Simulation summary

Crystal; Space group; Theory; E(VB) − E(VB−1) [eV]
NaHf2(AsO4)3; R-3c; r2SCAN; 0.00
RbTlGa₂Br₈; R3̄; r2SCAN+rVV10; 0.20
CuInAl4S8; R3m; r2SCAN; 0.00
RbTl2BrF2; P21/m; r2SCAN+rVV10; 0.26
Cs₂Se; Fdd2; r2SCAN+rVV10; 0.00
C14H10O2N4; P-1; r2SCAN+rVV10; 0.12
Ag₂BiSbSe₄; Imma; r2SCAN; 0.00
RbSrGeCl₅; C2/c; r2SCAN+rVV10; 0.00
Tl2PdBr3F; Amm2; r2SCAN+rVV10; 0.35
Hf₂ZrNi₄Bi₄; I4̄2m; r2SCAN; 0.00
C₇H₁₃N₃; P1̄; r2SCAN+rVV10; 0.12
C₁₂H₁₆CaCl₂N₄O₄; C2/c; r2SCAN+rVV10; 0.00
Ba₂In₂O₅; C2/m; r2SCAN; 0.00
C₁₀H₁₅Cl; P1̄; r2SCAN+rVV10; 0.00
C₇H₄IN; P2₁/c; r2SCAN+rVV10; 0.00
Zr₃O₃N₂; Cm; r2SCAN; 0.21
KIrS2; R-3m; r2SCAN; 0.64
LiIn₂S₃I; Cm; r2SCAN+rVV10; 0.29
RhSbTe; P2₁3; r2SCAN; 0.42
YCdInS₄; Imma; r2SCAN; 0.00
Y₃Ag₄InS₈; R3̄m; r2SCAN+rVV10; 0.00
LiLaBe₂H₈; P3̄; r2SCAN; 0.00
TaOBr₃; C2/m; r2SCAN+rVV10; 0.01
RbTl₂CaCl₅; Immm; r2SCAN+rVV10; 0.53